Task: estimate the PBEsol result for the neutral point defect V<sub>Y</sub> (next to 3 As, 1 S and 2 Te) in Y<sub>6</sub>As<sub>3</sub>TeS<sub>2</sub> (#12) (36-atom supercell) (remark: doubtful: it relaxed to a cell whose proportions differ from the given one's by over 8%).
Answer: density of states N(E) averaged over approximately E<sub>F</sub> ± 0.4 eV 0.274 states/eV per atom

Task: estimate the PBEsol result for the point defect C<sub>N</sub> (site 7 of 8) in Nb<sub>3</sub>Ta<sub>4</sub>ZrN<sub>8</sub> (#156) (12.5% C doping).
Answer: density of states N(E) averaged over approximately E<sub>F</sub> ± 0.4 eV 0.297 states/eV per atom

Task: estimate the r2SCAN result for the neutral point defect V<sub>Cu</sub> (3-fold site) in Cu<sub>4</sub>LaCa<sub>2</sub>Si<sub>4</sub> (#71) (33-atom supercell).
Answer: density of states N(E) averaged over approximately E<sub>F</sub> ± 0.4 eV 0.419 states/eV per atom

Q: What does optB88-vdW give for δ′-NbN (P63/mmc)?
A: The density of states N(E) averaged over approximately E<sub>F</sub> ± 0.4 eV is 0.214 states/eV per atom.

Q: What does r2SCAN give for Ag<sub>2</sub>Cd<sub>3</sub>Pd<sub>4</sub> (#71)?
A: The density of states N(E) averaged over approximately E<sub>F</sub> ± 0.4 eV is 0.313 states/eV per atom and the energy of mixing ΔE<sub>mix</sub> (reference states: Pd<sub>4</sub>Ag<sub>5</sub> and Pd<sub>4</sub>Cd<sub>5</sub>, both in space group I4/mmm) is -45.01 meV/atom.

Task: estimate the r2SCAN result for the neutral point defect O<sub>i</sub> in Nb<sub>2</sub>PdS<sub>2</sub>Se<sub>4</sub> (#12) (27-atom supercell).
Answer: density of states N(E) averaged over approximately E<sub>F</sub> ± 0.4 eV 0.173 states/eV per atom

Task: estimate the r2SCAN result for N substituting for O (site 6 of 8) in Hf2WTiO8 (Pm) (1 in 16) (remark: doubtful).
Answer: density of states N(E) averaged over approximately E<sub>F</sub> ± 0.4 eV 0.189 states/eV per atom, spin polarisation in the vicinity of the Fermi level 59.44 % and total spin magnetic moment of the cell 1 μ_B

Q: What does r2SCAN+rVV10+SOC give for the point defect I<sub>Se</sub> (site 5 of 6) in W<sub>3</sub>TaS<sub>2</sub>Se<sub>6</sub> (#6) (1 of 12 replaced)?
A: The density of states N(E) averaged over approximately E<sub>F</sub> ± 0.4 eV is 0.293 states/eV per atom.

Q: What does HISS give for the neutral point defect V<sub>Ag</sub> (site 2 of 2) in SnAg<sub>2</sub>Sb (#11) (32-atom supercell)?
A: The density of states N(E) averaged over approximately E<sub>F</sub> ± 0.4 eV is 0.304 states/eV per atom.

Q: What does HSE06 give for the neutral point defect v<sub>Mo</sub> (next to 6 Mo and 2 V) in Mo<sub>8</sub>V (#139) (27-atom supercell)?
A: The density of states N(E) averaged over approximately E<sub>F</sub> ± 0.4 eV is 0.557 states/eV per atom.

Task: estimate the r2SCAN+SOC result for the point defect Ta<sub>Y</sub> in Zn<sub>4</sub>PdY (#216) (1 of 4 replaced).
Answer: density of states N(E) averaged over approximately E<sub>F</sub> ± 0.4 eV 0.398 states/eV per atom

Q: What does WC give for Si8CGe7 (Pm)?
A: The density of states N(E) averaged over approximately E<sub>F</sub> ± 0.4 eV is 0.082 states/eV per atom.